According to r²SCAN+D4, Ge5Te2 in P-4m2 has a net spin moment of 0.00 Bohr magnetons per atom.
According to r²SCAN, LiHCl2 in Pnnm has a net spin moment of 0.00 Bohr magnetons per atom.
According to rev-vdW-DF2, CdClF in P4/nmm has a net spin moment of 0.00 Bohr magnetons per atom.
According to r²SCAN, Th7Ni3 in P6_3mc has a net spin moment of 0.00 Bohr magnetons per atom.
At the r²SCAN level, Ca3Y5Cu2Zn2 in P4/mmm (remark: the magnetic order is undecided) shows a net spin moment of 0.00 Bohr magnetons per atom.
At the r²SCAN+rVV10 level, LaNiGe in P2_13 shows a net spin moment of 0.00 Bohr magnetons per atom.
According to r²SCAN, ZnSiAsP in Pmm2 has a net spin moment of 0.00 Bohr magnetons per atom.
At the r²SCAN level, Tl2TiO3 in P-1 shows a net spin moment of 0.00 Bohr magnetons per atom.
At the r²SCAN level, 9R-BaGeO3 in R-3m shows a net spin moment of 0.00 Bohr magnetons per atom.
According to optB86b-vdW, (NO2)PF6 in Cmmm has a net spin moment of 0.00 Bohr magnetons per atom.
At the r²SCAN level, AlBO3 in Imm2 shows a net spin moment of 0.00 Bohr magnetons per atom.
At the r²SCAN level, Bi2WO6 in Pca21 shows a net spin moment of 0.00 Bohr magnetons per atom.
At the r²SCAN+rVV10 level, Mg3TaON3 in Cm shows a net spin moment of 0.00 Bohr magnetons per atom.
At the r²SCANh level, LiNbMoO6 in P2_1 shows a net spin moment of 0.00 Bohr magnetons per atom.
At the HSE06 level, RbSrAs in F-43m shows a net spin moment of 0.00 Bohr magnetons per atom.
At the r²SCAN level, Li3MgZrN3 in R3m shows a net spin moment of 0.00 Bohr magnetons per atom.
According to r²SCAN, Sc2WO6 in P-31m has a net spin moment of 0.00 Bohr magnetons per atom.
At the r²SCAN level, Nb3GaB5 in P-62m shows a net spin moment of 0.00 Bohr magnetons per atom.
At the r²SCAN+rVV10 level, TeO2 in Pmc2_1 shows a net spin moment of 0.00 Bohr magnetons per atom.
At the r²SCAN+rVV10 level, SnIr2AsSe2 in Pm shows a net spin moment of 0.00 Bohr magnetons per atom.
According to r²SCAN, LiTi3In2 in P2/m has a net spin moment of 0.00 Bohr magnetons per atom.
According to r²SCAN, NaBiTi2O6 in P2_1 has a net spin moment of 0.00 Bohr magnetons per atom.
At the r²SCAN+rVV10 level, Rb4Ag2PbBi in Amm2 shows a net spin moment of 0.12 Bohr magnetons per atom.
At the r²SCAN+rVV10 level, HI in P-42_1c shows a net spin moment of 0.00 Bohr magnetons per atom.